Simulation summary

BEEF-vdW run on Bi₃O₄I (#123) finished: electron effective mass = 0.23 m_0
DFT-PBEsol run on AgBSe₂ (#122) finished: electron effective mass = 0.37 m_0
DFT (LDA) run on MgAg₂GeS₄ (#111) finished: electron effective mass = 0.28 m_0
DFT (LDA) run on MgCd₂ZnSe₄ (#111) finished: electron effective mass = 0.10 m_0